First-principles data

compound & space group & case & functional & remark & result & measured \\
\hline
Al$_2$LiB$_2$ & P3m1 & - & DFT (PBE) & - & volume per atom 12.1 Å^3/atom & - \\
Heusler Ni$_2$MgSb & - & - & derived from the RPA on formation and cohesion (on PBEsol's orbitals) & - & RPA-calculated energy of formation per atom of magnesium -1.04 eV & - \\
Ir$_2$NdB$_2$ & Fddd & - & DFT (PBE) & 4f moments left out & net magnetic moment μ 0.00 μB per atom & - \\
PaTlF$_6$ & R$\bar{3}$m & - & r2SCAN meta-GGA & - & ΔE$_f$ -3.53 eV per atom & - \\
CaNH & P21/m & - & DFT (PBE) & - & volume per atom 11.6 Å^3/atom & - \\
LiScSe2 & Imma & - & r2SCAN+D4 & - & volume per atom 20.0 Å^3/atom & - \\
NbBS & P-3m1 & - & r2SCAN+rVV10 & - & computed E$_g$ 0.00 eV & - \\
1T-CoS$_2$ & - & - & r2SCAN+rVV10 & - & ΔE$_f$ -0.37 eV per atom & CoS2 (cattierite, Pa-3): formation enthalpy -140.2 kJ/mol (298 K) \\
AuTlF$_4$ & P4/mbm & - & HSE06 hybrid DFT & - & computed smallest direct gap 2.97 eV & - \\
BiAgS$_2$ & Fd$\bar{3}$m & - & DFT (PBE) & - & computed E$_g$ 0.78 eV & BiAgS2 (phase not stated): band gap 0.9 eV (reflectivity) \\
ZrFeF$_6$ & P$\bar{1}$ & - & PBEsol+U+V & - & PBEsol+U+V d-orbital weight at the VBM 84 %; mean linear-response U 7.24 eV; average metal–ligand intersite Hubbard V from linear response 1.27 eV & - \\
CrW & Pm$\bar{3}$m & - & DFT (PBE) & - & volumetric mass density 14.13 g/cm3; cohesive energy of the solid 6.22 eV per atom; electronic density of states at the Fermi level N(E$_F$) 0.61 per eV per atom & - \\
elpasolite K2LiScF6 & Fm-3m & - & r2SCAN meta-GGA & - & electronic contribution to the dielectric constant from r2SCAN 2.15 & - \\
CrGaSe$_3$ & Pnma & - & DFT (PBE) & - & net magnetic moment μ 0.00 μB per atom & - \\
Pd$_6$Lu$_{13}$ & Im$\bar{3}$ & - & r2SCAN meta-GGA & - & ΔE$_f$ -0.50 eV per atom & - \\
ScO$_3$H$_3$ & R$\bar{3}$ & - & r2SCAN+rVV10 & - & volumetric mass density 2.66 g/cm3; signed distance to the hull of all other phases (positive above) -6 meV/atom; cohesive energy of the solid 4.92 eV per atom & ScO3H3 (Im-3): density 2.65 g/cm³ \\
CdNa$_2$O$_2$ & I4$_1$/acd & - & r2SCAN meta-GGA & - & volumetric mass density 4.46 g/cm3; signed distance to the hull of all other phases (positive above) 376 meV/atom; cohesive energy of the solid 2.75 eV per atom & - \\
(H$_3$O)Cs$_3$(SO$_4$)$_2$·H$_2$O & Cm & - & r2SCAN meta-GGA & - & volumetric mass density 3.04 g/cm3; signed distance to the hull of all other phases (positive above) 29 meV/atom; cohesive energy of the solid 3.99 eV per atom & - \\
CaCO$_3$ & R32 & - & DFT (PBE) & - & ΔE$_f$ -2.25 eV per atom & CaCO3 (R-3c): formation enthalpy -1207.6 kJ/mol, or -2.5032 eV/atom (298 K) \\
AuI2Cl & P21/m & - & r2SCAN+rVV10 & - & net magnetic moment μ 0.00 μB per atom & - \\
SnCaF$_6$ & R$\bar{3}$ & - & r2SCAN meta-GGA & - & bulk modulus B 6 GPa & - \\
HgRh$_2$Ce & Fm$\bar{3}$m & - & DFT (PBE) & - & net magnetic moment μ 0.00 μB per atom & - \\
MnNaCl$_3$ & Pnma & - & r2SCAN meta-GGA & - & net magnetic moment μ 0.00 μB per atom & - \\
CdBaOS & P6$_3$mc & - & r2SCAN meta-GGA & - & volume per atom 23.9 Å^3/atom & - \\
BeNa$_2$B$_2$O$_5$ & C2/c & - & r2SCAN meta-GGA & - & net magnetic moment μ 0.00 μB per atom & - \\
Rh$_6$ScSi$_4$ & P$\bar{6}$m2 & - & r2SCAN meta-GGA & - & volumetric mass density 8.32 g/cm3; signed distance to the hull of all other phases (positive above) -31 meV/atom; cohesive energy of the solid 6.03 eV per atom; electronic density of states at the Fermi level N(E$_F$) 0.33 per eV per atom & - \\
ScCuGa & Pnma & - & DFT (PBE) & - & bulk modulus B 95 GPa & - \\
Fe(SO4)F & C2/c & - & DFT (PBE) & - & computed E$_g$ 1.21 eV & - \\
SnCu$_2$BaSe$_4$ & Ama2 & - & DFT (PBE) & - & ΔE$_f$ -0.75 eV per atom & - \\
PtLa$_2$N$_2$ & I4/mmm & - & HSE06 hybrid DFT & - & net magnetic moment μ 0.00 μB per atom & - \\
MoTcCl7 & P21/c & - & r2SCAN+U+rVV10 & - & volumetric mass density 3.40 g/cm3 & - \\
low-temperature orthorhombic NiLa$_2$O$_4$ & - & transition: Néel & r2SCAN+U fit to orders, mean field & - & T_N^MF (total-energy mapping) 447 K & - \\